Calculated properties

tetragonal NiMoNb$_{2}$ (No. 123), (110) face, 9.1 Å film; HISS (remark: doubtful: it includes the strain energy of another functional's geometry); surface energy: 2.5 J/m²
monoclinic W$_{4}$B$_{3}$ (No. 12), (010) face, 7.7 Å film; PBEsol; surface energy: 3.8 J/m²
orthorhombic Cs$_{2}$Se (No. 43), (010) face, 4.8 Å film; PET-OMAD-S (machine-learned potential); surface energy: 0.1 J/m²
tetragonal Zn$_{5}$S$_{2}$Te$_{3}$ (No. 119), (100) face, 8.2 Å film; HSE12s (remark: doubtful: it includes the strain energy of another functional's geometry); surface energy: 0.3 J/m²
cubic Zr$_{2}$C, (001) face, 7.0 Å film; PET-OMat-S (machine-learned potential); surface energy: 1.5 J/m²
tetragonal Sn$_{3}$Sc$_{4}$Y$_{2}$O$_{2}$ (No. 139), (101) face, 8.5 Å film; HSE06 (remark: doubtful: it includes the strain energy of another functional's geometry); surface energy: 1.1 J/m²
orthorhombic Si$_{2}$CGe (No. 42), (110) face, 13.0 Å film; r2SCAN; surface energy: 1.1 J/m²
tetragonal Sn$_{2}$Nb (No. 139), (100) face, 9.1 Å film; AM05 (remark: doubtful: it includes the strain energy of another functional's geometry); surface energy: 1.7 J/m²
Ir2PdGa3 (P4/mmm), (101) surface, 5.6 Å film; HSE06 (remark: doubtful: it includes the strain energy of another functional's geometry); surface energy: 1.8 J/m²
Sc6Sn2N (Fm-3m), (111) surface, 10.3 Å film; HSE12 (remark: doubtful: it includes the strain energy of another functional's geometry); surface energy: 1.1 J/m²
tetragonal Zn$_{4}$MgSe$_{5}$ (No. 82), (100) face, 18.0 Å film; LDA (remark: doubtful: it includes the strain energy of another functional's geometry); surface energy: 0.9 J/m²
tetragonal HgRb$_{2}$O$_{2}$ (No. 139), (110) face, 5.8 Å film; MACE-MPA-0 (machine-learned potential); surface energy: 0.2 J/m²
monoclinic InAg$_{2}$Au$_{6}$ (No. 12), (010) face, 4.2 Å film; HSE06 (remark: doubtful: it includes the strain energy of another functional's geometry); surface energy: 0.9 J/m²
tetragonal AlGa$_{2}$Co$_{3}$ (No. 123), (110) face, 4.0 Å film; r2SCAN; surface energy: 1.7 J/m²
IrAl6Si2 (P-62m), (10-10) surface, 17.3 Å film; r2SCAN; surface energy: 0.8 J/m²
monoclinic FeAsSe (No. 14), (010) face, 5.8 Å film; SevenNet-l3i5 (machine-learned potential); surface energy: 0.9 J/m²
monoclinic NiPd (No. 12), (001) face, 4.3 Å film; MEAM (force field); surface energy: 1.8 J/m²
tetragonal ZnPtRhTi (No. 119), (100) face, 8.0 Å film; r2SCAN; surface energy: 2.3 J/m²
tetragonal AlAg (No. 123), (110) face, 10.1 Å film; PBEsol; surface energy: 1.1 J/m²
NaRhF6 (Fm-3m), (001) surface plane, 4.2-Å-thick slab; r2SCAN; surface energy: 0.1 J/m²
tetragonal AlZn (No. 123), (110) face, 11.9 Å film; HSE06 (remark: doubtful: it includes the strain energy of another functional's geometry); surface energy: 0.9 J/m²
monoclinic TlBeBr$_{3}$ (No. 12), (001) face, 10.8 Å film; r2SCAN; surface energy: 0.1 J/m²
monoclinic Cu$_{5}$Ru (No. 12), (100) face, 7.7 Å film; r2SCAN+SOC (remark: doubtful: it includes the strain energy of another functional's geometry); surface energy: 1.8 J/m²
monoclinic AlSr$_{2}$GeAs (No. 11), (100) face, 14.6 Å film; PET-OMat-S (machine-learned potential); surface energy: 0.3 J/m²
cubic BiRhSe (No. 198), (001) face, 9.4 Å film; vdW-DF-cx (remark: doubtful: it includes the strain energy of another functional's geometry); surface energy: 1.1 J/m²
monoclinic Fe$_{2}$P$_{2}$O$_{7}$ (No. 12), (010) face, 4.0 Å film; MACE-MPA-0 (machine-learned potential); surface energy: 1.0 J/m²
monoclinic GaInTe$_{3}$ (No. 9), (010) face, 6.4 Å film; HSE06; surface energy: 0.2 J/m²
Ti2Sn (I4/mmm), (001) surface, 4.5 Å film; MACE-MPA-0 (machine-learned potential); surface energy: 2.2 J/m²
Ti2NbRh3 (P4/mmm), (110) surface, 8.2 Å film; r2SCAN+SOC (remark: doubtful: it includes the strain energy of another functional's geometry); surface energy: 2.1 J/m²
Sr2CaMg3 (P4/mmm), (110) surface, 11.5 Å film; r2SCAN+rVV10; surface energy: 0.6 J/m²
orthorhombic Nb$_{2}$Hf$_{2}$CN$_{2}$ (No. 44), (100) face, 11.0 Å film; r2SCAN+SOC (remark: doubtful: it includes the strain energy of another functional's geometry); surface energy: 1.7 J/m²
tetragonal AlZn$_{2}$CaSi (No. 119), (100) face, 10.0 Å film; PET-OMAD-S (machine-learned potential); surface energy: 0.9 J/m²